Calculated properties

formula  space group  theory  largest atom-resolved magnetic moment [μ_B]  magnetization [T]
CuMgO₆V₂  #1  r2SCAN+U  0.71  0.12